Computed values

## RbKMn2F10 in Pmc21
r2SCAN meta-GGA results
magnetic moment: 0.43 Bohr magnetons per atom

## In4GaAlAs6 in #8, at 3 GPa
PBEsol+D3(BJ) results
calculated smallest direct gap: 0.187 eV

## Zr4Co2B in #227
GGA-PBE results
lattice constant a: 12.40 Å

## AgAl5 in #12
EAM (force field) results
remark: without LO-TO splitting
highest Γ-point phonon frequency: 293 cm^-1